Simulation summary

Compound & Functional & Re-Si distance (new bond in the first product) [Å] & Re-Si Mayer bond order (new bond in the first product) & Hirshfeld charge on the Re in the first product [e] & Si-Cl distance (new bond in the second product) [Å] & Si-Cl Mayer bond order (new bond in the second product) & Hirshfeld charge on the Si in the second product [e] \\
\hline
the gas-phase silylation ReCl5 + Si2H6 → Re(SiH3)Cl4 + SiH3Cl & ωB97X-D3(BJ) & 2.48 & 0.94 & 0.35 & 2.05 & 1.13 & 0.34 \\